DFT results

Task: estimate the HSE result for InVO3 (R-3).
Answer: lowest optical phonon at the zone centre (negative if imaginary) 141.2 cm⁻¹

Task: estimate the OFR2 result for TiRhGe (P63/mmc).
Answer: volume 14.5 Å³/atom